Crystal, Symmetry, Case, Functional, Remark, Result
tetragonal CuAgW, "I4mm, no. 107", -, GGA-PBEsol, -, bulk modulus 196 GPa
PuOsB4, Cmmm, -, HSE, not the ground state, density of states within about 0.4 eV of the Fermi level 0.114 states/eV per atom; spin polarisation near the Fermi level 17.45 %; largest spin moment on one atom 4.421 μB
trigonal TiCr2Ag2Se6 (10-10) surface, "P-31m, no. 162", 10.8-Å-thick slab, HSE, doubtful: it includes the strain energy of another functional's geometry, surface energy 0.6 J/m²
rhombohedral In3Al5Pt6Si, "R3, no. 146", -, r²SCAN, -, density 10.80 g/cm³; mean distance to the nearest neighbour 2.587 Å; lattice constant a 7.386 Å; lattice constant c 16.38 Å; mean distance from In to its 11 nearest neighbours 2.919 Å; mean distance from Al to its 11 nearest neighbours 2.847 Å
B-type Sc2O3, C2/m, "Cu substituting for Sc (site 2 of 3), 1 in 12", r²SCAN, -, substitution energy 8.6 eV
monoclinic AlAsSe3, "C2/m, no. 12", "neutral Se vacancy (next to 3 Al), 30-atom simulation cell, with respect to the elemental phases", LDA, doubtful: it includes the strain energy of another functional's geometry, formation energy 1.8 eV
monoclinic AuO, "C2/c, no. 15", -, GGA-PBEsol, doubtful: it relaxed to a cell whose proportions differ from the given one's by over 8%, density of states within about 0.4 eV of the Fermi level 0.261 states/eV per atom
orthorhombic GaZnMg6, "Amm2, no. 38", -, GGA-PBEsol, -, density of states within about 0.4 eV of the Fermi level 0.359 states/eV per atom
monoclinic AuV (100) surface, "P21/m, no. 11", 5.5-Å-thick slab, GGA-PBEsol, -, surface energy 1.5 J/m²
Cd2HgTe3, Cc, "(010) surface, 13.8 Å film", HSE, -, ionization energy 5.6 eV
hexagonal Cr4GeC2P, "P-6m2, no. 187", "S substituting for P, 1 out of 4", MACE-MPA-0 (machine-learned potential), -, substitution energy 0.3 eV
tetragonal Cu5AgPd2, "I4/mmm, no. 139", "neutral Ag vacancy, 32-atom simulation cell, with respect to the elemental phases", r²SCAN+D3(BJ)-ATM, -, formation energy 1.0 eV
Co4ZnGa3, R-3m, -, r²SCAN, "doubtful: the cells may be in different spin or electronic states, so their differences needn't come from the stated change", density of states within about 0.2 eV of the Fermi level 0.301 states/eV per atom
tetragonal In5CuS4Se4, "P-42m, no. 111", "neutral Se vacancy, 28-atom simulation cell", r²SCAN, -, mean outward shift of the defect site's first shell of neighbours 0.141 Å; largest shift of a host atom 1.632 Å
Sn2S3, -, "neutral Sn vacancy (6-fold site) in a sheet, 30-atom supercell, S-rich conditions", MACE-MPA-0 (machine-learned potential), -, formation energy 1.1 eV
tetragonal Al2TaTi, "P4/mmm, no. 123", -, HSE, -, density of states within about 0.4 eV of the Fermi level 0.445 states/eV per atom